r2SCAN on HSE06 geometries run on m-ZrO2, vacancy on the O sublattice next to substitutional La on the Zr site, charge 0, spin 1/2, on the O site with 3 Zr at a mean 2.09 Å, about C1 symmetry, nucleus: Zr with 6 O at 2.03 to 2.28 Å, with the most spin (remark: hardly checked against measurements for such a metal; much of the isotropic part may be the PAW potential's error; the isotropic part is numerically unsure by about 3 MHz; the orbital term is left out, and may be large; the isotropic part lacks core polarization; in a test radical the isotropic part was over 25% off the all-electron value) finished: a_iso(⁹¹Zr) = -55.2 MHz
HSE06 run on HfZrO4 (Pc, No. 7), interstitial H atom next to substitutional Ga on the Hf site, polar orthorhombic phase, Hf and Zr in alternate (001) planes, charge -1, spin 1/2, about C1 symmetry, nucleus: Zr with 7 O at 2.03 to 2.28 Å, 3.28 Å from the atom with the most spin (remark: this charge is never the stable one; the isotropic part is numerically unsure by about 3 MHz; the isotropic part lacks core polarization) finished: a_iso(⁹¹Zr) = -2.75 MHz